| Compound | System | Method | Remark | Thermochemical threshold at 0 K [eV] |
|---|---|---|---|---|
| the gas-phase ion-pair formation e⁻ + GeBrI → GeI⁺ + Br⁻ + e⁻ | - | ωB97M-V//ωB97X-D3(BJ) | not checked against measurements | 7.24 |
| gas-phase ion-pair formation e⁻ + ZrCp2Me → ZrCpMe⁺ + Cp⁻ + e⁻ | - | r2SCAN-D4//ωB97X-D3(BJ) | not checked against measurements | 8.55 |
| the gas-phase ion-pair formation e⁻ + Nb(NtBu)Br3 → NbBr3⁻ + NtBu⁺ (rearranged) + e⁻ | - | r2SCAN-D4//ωB97X-D3(BJ) | not checked against measurements; the double hybrid and the other functionals disagree | 9.29 |
| gas-phase dissociative electron attachment e⁻ + Mo(EtCp)H2 → MoH2 + EtCp⁻ | - | PBE0-D3(BJ)//ωB97X-D3(BJ) | not checked against measurements | 1.74 |
| the gas-phase dissociative electron attachment e⁻ + Se(vinyl)Cl → Se(vinyl)⁻ + Cl | - | PBE0-D3(BJ)//ωB97X-D3(BJ) | not checked against measurements | 0.57 |
| gas-phase dissociative electron attachment e⁻ + AsH(OMe) → As(OMe) + H⁻ | - | r2SCAN-D4//ωB97X-D3(BJ) | not checked against measurements | 2.15 |
| NCO⁻ + PCl₂ fragmentation channel in DEA to gaseous PCl₂(NCO) | - | CCSD(T)//ωB97X-D3(BJ) | not checked against measurements | -0.01 |
| gas-phase dissociative electron attachment e⁻ + SeEtCl → SeCl⁻ + C2H5 | - | PBE0-D3(BJ)//ωB97X-D3(BJ) | not checked against measurements | 0.20 |
| the gas-phase dissociative electron attachment e⁻ + PMe3 → PMe2 + CH3⁻ | - | B2GP-PLYP-D3(BJ)//ωB97X-D3(BJ) | not checked against measurements | 3.06 |
| gas-phase electron-impact dissociative ionization e + TeF₃ → TeF₂⁺ + F + 2e | - | r2SCAN-D4//ωB97X-D3(BJ) | not checked against measurements | 12.60 |
| gas-phase dissociative electron attachment e⁻ + TiCp(NH2)2 → Ti(NH2)2⁻ + Cp | - | B2GP-PLYP-D3(BJ)//ωB97X-D3(BJ) | not checked against measurements; spin-contaminated | 4.05 |
| the gas-phase ion-pair formation e⁻ + BaBr → Ba⁺ + Br⁻ + e⁻ | - | CCSD(T)//ωB97X-D3(BJ) | not checked against measurements | 5.85 |
| the gas-phase dissociative ionization e⁻ + WF6(NHMe2) → WF5(NHMe2)⁺ + F + 2 e⁻ | - | r2SCAN-D4//ωB97X-D3(BJ) | not checked against measurements | 11.83 |
| the gas-phase dissociative electron attachment e⁻ + ZnEt2(AsH3) → ZnEt(AsH3) + C2H5⁻ | - | ωB97M-V//ωB97X-D3(BJ) | not checked against measurements | 3.11 |
| gas-phase electron-impact dissociative ionization CrI₂ + e⁻ → I⁺ + CrI + 2e⁻ | - | CCSD(T)//ωB97X-D3(BJ) | not checked against measurements; includes a large, rough spin-orbit shift | 12.76 |
| dissociative electron capture by RuH yielding Ru⁻ + H in the gas phase | - | PBE0-D3(BJ)//ωB97X-D3(BJ) | not checked against measurements; an atom's spin-orbit lowering may be too small | 1.78 |
| the gas-phase dissociative ionization e⁻ + InMe3 → InMe2⁺ + CH3 + 2 e⁻ | - | ωB97M-V//ωB97X-D3(BJ) | not checked against measurements | 8.55 |
| electron-impact ion-pair formation of As⁺ and O⁻ from gas-phase AsO | - | PBE0-D3(BJ)//ωB97X-D3(BJ) | not checked against measurements; an atom's spin-orbit lowering may be too small | 13.18 |
| InCl₂(NH₃) + Cl⁻ channel of DEA to gaseous InCl₃(NH₃) | - | PBE0-D3(BJ)//ωB97X-D3(BJ) | not checked against measurements | 0.42 |
| gas-phase dissociative ionization e⁻ + P(tBu)Cl2 → P(tBu)Cl + Cl⁺ + 2 e⁻ | - | CCSD(T)//ωB97X-D3(BJ) | not checked against measurements | 16.35 |
| the gas-phase ion-pair formation e⁻ + AlH3(NHMe2) → AlH3⁻ + HNMe2⁺ + e⁻ | - | CCSD(T)//ωB97X-D3(BJ) | not checked against measurements | 9.31 |
| polar dissociation of an isolated SiF₂(SH) molecule to SiF₂⁺ and SH⁻ by electron impact | - | r2SCAN-D4//ωB97X-D3(BJ) | not checked against measurements | 10.31 |
| SiHF₂ + Cl⁻ channel of DEA to gaseous SiHF₂Cl | - | ωB97M-V//ωB97X-D3(BJ) | not checked against measurements | 1.48 |
| gas-phase dissociative electron attachment e⁻ + EtCOOH → CH3CH2CO2⁻ + H | parent molecule: propionic acid | r2SCAN-D4//ωB97X-D3(BJ) | not checked against measurements | 1.35 |
| the gas-phase dissociative ionization e⁻ + HfF4(OH2) → HfF4⁺ + H2O + 2 e⁻ | - | PBE0-D3(BJ)//ωB97X-D3(BJ) | not checked against measurements | 14.55 |
| GaCl₂⁺ + AsH₃ + 2e⁻ channel in electron ionization of gas-phase GaCl₂(AsH₃) | - | CCSD(T)//ωB97X-D3(BJ) | not checked against measurements | 8.45 |
| gas-phase dissociative ionization e⁻ + HNsBu2 → CH3CH2CH(CH3)NHC(CH3)CH2CH3 + H⁺ + 2 e⁻ | parent molecule: di-sec-butylamine | ωB97M-V//ωB97X-D3(BJ) | - | 17.25 |
| gas-phase DEA reaction RhF₂ + e⁻ → RhF⁻ + F | - | CCSD(T)//ωB97X-D3(BJ) | not checked against measurements; a ground state's spin is unsure | 3.14 |
| gas-phase ion-pair formation e⁻ + ZrMe(OMe) → ZrMe⁺ + OCH3⁻ + e⁻ | - | B2GP-PLYP-D3(BJ)//ωB97X-D3(BJ) | not checked against measurements; a ground state's spin is unsure | 9.68 |
| gas-phase dissociative electron attachment e⁻ + GaMeI → GaI + CH3⁻ | - | B2GP-PLYP-D3(BJ)//ωB97X-D3(BJ) | not checked against measurements | 0.95 |
| polar dissociation of an isolated AsCl₂(SH) molecule to AsCl₂⁺ and SH⁻ by electron impact | - | PBE0-D3(BJ)//ωB97X-D3(BJ) | not checked against measurements | 8.97 |
| gas-phase DEA reaction ZrH₃Cl + e⁻ → ZrH₂Cl⁻ + H | - | B2GP-PLYP-D3(BJ)//ωB97X-D3(BJ) | not checked against measurements; a ground state's spin is unsure | 1.99 |